Simulation summary

C substituting for Si close to the interface between SiO₂ and 4H-SiC(11-20), 0.6 Å into the amorphous SiO2 from interface 2, at a site bonded to 1 C + 3 O by r2SCAN meta-GGA (remark: one site in one model; involves a charge that breaks a bond of the interface's own; the same calculation in HSE06 missed its lab check) -> effective correlation energy U for defect charge q = 0 1.81 eV
Pt(CH₂CHCH₂)(CH₂CHCH) on Pt(111) by rev-vdW-DF2 -> sum of net atomic Bader charges over the adsorbate 0.22 e, adsorbate-induced work function change, one adsorbate per 1.29 nm² -1.25 eV, highest harmonic wavenumber of the adsorbate 3114 cm⁻¹
amorphous In-Zn oxide (In:Zn = 1:5), O atom (bonded to 2 In and 2 Zn at 1.94 to 2.17 Å), defect-free, quenched sample 4 by r2SCAN with semicore states (remark: such values missed their lab check; a learned potential made the glass) -> C_Q(¹⁷O) -1.12 MHz
the reaction SiCl4* → SiCl3* + Cl* on Si-terminated C54-TiSi2(111) precovered with 10.3 Cl per nm², 1.36 nm² cell by r2SCAN+rVV10//rev-vdW-DF2 (remark: the same calculation in rev-vdW-DF2 missed its lab check on clean surfaces' barriers; the layer has a lower arrangement that the search missed; the barrier may be too high, as the path starts above the reactants' lowest state; the surface itself rearranges; counts from the reactant's rearranged layer; the top may be too high, as its layer is in a higher form than the reactant's; may include a further rebuilding of the surface; the barrier may be too low, as DFT didn't follow the whole path) -> apparent activation energy relative to the gas-phase reactant 1.92 eV
MoS₂(bottom)/WS₂(middle)/MoS₂(top) trilayer in AbA CaC AbA registry, sites lettered from the bottom, anions in capitals, strained to a common lattice by rev-vdW-DF2 (remark: not checked against measurements; this method probably binds layers somewhat too strongly) -> layer-layer binding energy per vdW interface 22.51 meV/Å²
gas-phase formation of TiH₂Br₂ and HBr from TiHBr₃ and H₂ by protonolysis by collision-limit rate theory on PW6B95-D3(BJ)//ωB97X-D3(BJ) (remark: the same calculation in ωB97M-V missed its lab check on rates; no saddle was found, and the real rate may be far lower) -> decadic logarithm of an upper limit on the reaction rate constant in cm³ per molecule per second at 100 °C in the high-pressure limit -34.4, decadic logarithm of an upper limit on the reaction rate constant in cm³ per molecule per second at 200 °C in the high-pressure limit -28.7, decadic logarithm of an upper limit on the reaction rate constant in cm³ per molecule per second at 300 °C in the high-pressure limit -24.9, decadic logarithm of an upper limit on the reaction rate constant in cm³ per molecule per second at 400 °C in the high-pressure limit -22.3
tungsten (#229), randomly distributed substitutional Hf on W sites, 3.0 per 100 lattice sites by GGA-PBEsol -> calculated density 19.5 g/cc, volume dilatation referred to a perfect lattice of as many sites (uncertain by no less than 0.5 percentage points) 0.6 %
solid Lu(phen)(acac)3, molecular crystal, space group P21/c, 4 formula units per primitive cell, hypothetical packing copied from the Er analogue by r2SCAN-D4//rev-vdW-DF2 (remark: the same calculation in rev-vdW-DF2 missed its lab check on differences between like compounds) -> magnitude of the static lattice energy (vibrations neglected) 182.0 kJ/mol, sublimation enthalpy at 298 K from the static energy with a −2RT correction 177.1 kJ/mol, D4 dispersion contribution to the static sublimation energy 103.9 kJ/mol
gas-phase protolysis Cu(acac)2 + HN(CH3)2 → Cu(N(CH3)2)(acac) + Hacac, Hacac: acetylacetone (enol), acac: acetylacetonate by PBE0-D3(BJ)//ωB97X-D3(BJ) (remark: the same calculation in ωB97M-V missed its lab check on transition metals' reaction enthalpies) -> enthalpy change of the reaction at 298 K 80.3 kJ/mol
monoclinic HfO2 (P21/c), F on O's site next to In on Hf's site, in its lowest form at each charge by HSE06 hybrid DFT (remark: not checked against measurements) -> V_rel (q = -2, E_F = VBM) 7.6 Å^3, relaxation volume at charge -2, Fermi level at the bottom of the conduction band 7.5 Å^3, biaxial strain coefficient of the formation energy ((001) plane, tensile strain positive) in charge state -2, Fermi energy at the valence-band maximum -53 meV/%, strain derivative of the defect formation energy under uniaxial tension along [100], charge state -2, Fermi level at the VBM -45 meV/%
non-crystalline Ga-Zn oxide of metal composition Ga:Zn = 5:1, O atom (bonded to 3 Ga; to 4 Ga without the defect; 3.84 Å from the defect) at interstitial H (charge +1; as a hydroxyl; nearest metals Ga at 2.4 Å, Ga at 2.4 Å, Ga at 2.4 Å, Ga at 2.5 Å and Ga at 2.9 Å) by r2SCAN meta-GGA (remark: such values missed their lab check; a learned potential made the glass) -> C_Q(¹⁷O) 4.09 MHz, quadrupole asymmetry parameter η 0.57
amorphous Al₂O₃ on an amorphous InGa₃Zn₂O₈ substrate, Al atom (bonded to 3 O at 1.74 to 1.77 Å and 1 N at 1.81 Å; bonded to the added N; 0.3 Å into the amorphous InGa3Zn2O8 from the interface) at an O vacancy with added NH (charge 0; 0.6 Å into the amorphous Al2O3 from the interface) in a stack by r2SCAN ΔSCF on HSE06 geometries (remark: atoms' shifts narrowly missed their lab check; one small model of the interface; includes a wider rearrangement of the stack; the frozen core made Al's shifts 12% off in test molecules) -> Al 2p core-level shift relative to the same atom in the defect-free structure -0.31 eV
interstitial O in amorphous In-Ga oxide (In:Ga = 3:1) by HSE06 hybrid DFT (remark: a learned potential made the glass; not checked against measurements; it may sooner change its charge at most sites; a lower hop is often missed) -> standard deviation over sites of the lowest single-hop barrier (charge 0, the O-O bond passes to another pair of O) 0.15 eV
non-crystalline Ga-Zn oxide of metal composition Ga:Zn = 1:5, O atom (neighbours Zn at 1.92 Å (which has 4 O), Zn at 1.97 Å (4 O), Ga at 1.99 Å (5 O), Zn at 2.08 Å (4 O)), defect-free, quenched sample 1, 1 eV broadening, energy scale calibrated to ZnO's measured peak by r2SCAN with half a core hole (remark: such values missed their lab check; a learned potential made the glass) -> O K-edge XAS peak position (5th of 5 peaks) 546.4 eV
amorphous In-Zn oxide (In:Zn = 1:1), In atom (bonded to 6 O; 3.31 Å from the defect) at interstitial H (charge -1; as a hydroxyl; nearest metals Zn at 2.3 Å, Zn at 2.5 Å, In at 2.8 Å, Zn at 3.3 Å and In at 3.3 Å) by HSE06 on r2SCAN geometries (remark: such values missed their lab check, which had only other elements; a learned potential made the glass; it may ionize in a larger cell; metals trap two of the electrons, and in HSE06 such forms are almost never as stable as charge +1) -> ¹¹⁵In quadrupole coupling C_Q (eQV_zz/h) -89 MHz
wurtzite zinc oxide (#186), iridium substituting for zinc, charge +2, spin 1/2, about Cs symmetry, nucleus: O with 1 Ir at 1.94 Å and 3 Zn at 2.01 to 2.10 Å, 1.94 Å from the atom with the most spin, mean of 2 alike by PBEsol on HSE06 geometries (remark: sensitive to the k-mesh) -> ¹⁷O A_iso -37.0 MHz, A_dip(¹⁷O) (A∥ = A_iso + 2A_dip) -15.6 MHz, ¹⁷O nuclear quadrupole coupling e²Qq/h -6.04 MHz, Voronoi spin population of the atom 0.096 electrons